DFT results

DFT-HSE06 predicts that a (110)-oriented surface of Heusler HfPd2Sn (9.2 Å film) has a DOS within ~0.2 eV of E_F of 0.401 states/eV per atom.